Simulation summary

In2CO (space group P4/mmm), -1% biaxial strain in the (001) plane / DFT-PBE / volume 13.6 Å³/atom
Zr3Fe3Ge2Si10 (space group P2) / DFT-PBE / volume 14.7 Å³/atom
CdHg4S5 (space group I-4m2) / DFT-PBEsol / volume 25.3 Å³/atom
Sc2InAlO6 (space group R3) / DFT-PBEsol / volume 11.0 Å³/atom